Calculations on LiSc2AuO2Te2 in P-4m2 with DFT (PBEsol) yield a C33 of 123.1 GPa, a C44 of 20.26 GPa, a Hill-averaged Poisson ratio of 0.324, a vL (polycrystal) of 4.229 km s⁻¹, a transverse acoustic velocity vT in polycrystalline form of 2.159 km s⁻¹ and a θD from the mean sound velocity of 278.0 K.
Calculations on TiTe4 in P4/mcc with DFT (PBEsol) yield a C33 of 43.55 GPa, a C44 of 17.53 GPa, a Hill-averaged Poisson ratio of 0.241, a vL (polycrystal) of 3.164 km s⁻¹, a transverse acoustic velocity vT in polycrystalline form of 1.847 km s⁻¹ and a θD from the mean sound velocity of 201.7 K.
With PBEsol+D3(BJ)-ATM, we obtain for NaAlAsH in P63mc a C33 of 46.35 GPa, a C44 of 25.65 GPa, a Hill-averaged Poisson ratio of 0.217, a vL (polycrystal) of 5.160 km s⁻¹, a transverse acoustic velocity vT in polycrystalline form of 3.103 km s⁻¹ and a θD from the mean sound velocity of 393.1 K.
Calculations on Ca2LaO3 in P-3m1 with DFT (PBEsol) yield a C33 of 217.8 GPa, a C44 of 81.43 GPa, a Hill-averaged Poisson ratio of 0.243, a vL (polycrystal) of 6.551 km s⁻¹, a transverse acoustic velocity vT in polycrystalline form of 3.815 km s⁻¹ and a θD from the mean sound velocity of 516.3 K.